DFT results

Task: estimate the GGA-PBEsol result for a Zn atom occupying an Al lattice site (Zn_Al) (site 4 of 5) in ordered W0.5Mo0.5Al5 (#149) (on 1 of 30 sublattice sites) (remark: doubtful: it includes the strain energy of another functional's geometry).
Answer: substitution energy 0.54 eV

Task: estimate the GGA-PBEsol result for ordered Ba0.5Sr0.5Si2(100) (#119) (6.7-Å-thick slab).
Answer: mean distance to the nearest neighbour 2.622 Å, distance between the film's outermost nuclei 4.647 Å and shortest distance between two atoms 2.327 Å

Q: What does r2SCAN+D4 give for a nanosheet of ε-GaTe (#187) (thickness 1 layer)?
A: The electron affinity is 3.74 eV.

Task: estimate the GGA-PBE result for zinc-blende SnC (F-43m).
Answer: volume 16.6 Å³ per atom

Task: estimate the GGA-PBE result for NbVO5 (Pmn21).
Answer: mean electron effective mass 1.66 electron masses

Q: What does GGA-PBEsol give for 2H-LiNbS2(10-10) (#194) (5.8-Å-thick slab)?
A: The ionization potential is 4.66 eV.

Task: estimate the DFT-LDA result for a neutral Sc-on-Y antisite defect (Sc_Y) (site 2 of 2) in YScN2 (#2) (24-atom host supercell).
Answer: mean outward shift of the defect site's first shell of neighbours -0.058 Å and largest shift of a host atom 0.061 Å

Task: estimate the PBE+D3(BJ) result for ordered Cs0.5Rb0.5MgCl3 (#187).
Answer: mean electron effective mass 0.38 electron masses

Task: estimate the MACE-MPA-0 (machine-learned potential) result for a Sb atom occupying a Sn lattice site (Sb_Sn) (next to 4 Sn) in Sn2SiGe3 (#156) (on 1 of 12 sublattice sites).
Answer: substitution energy 0.07 eV

Q: What does HSE06@PBE give for TlGaS2 (#156)?
A: The computed band gap is 0.96 eV.
Experimentally, TlGaS2 (C2/c) has a band gap of 2.45 eV (direct).

Q: What does SevenNet-l3i5 (machine-learned potential) give for alpha-Al2O3?
A: The bulk modulus is 229 GPa.
Measurements on Al2O3 (R-3c) find a bulk modulus of 252 GPa (sapphire, 298 K).

Task: estimate the revTPSS result for the (11-20) surface of Li4SSe (R-3m) (10.4 Å film).
Answer: electron affinity 1.96 eV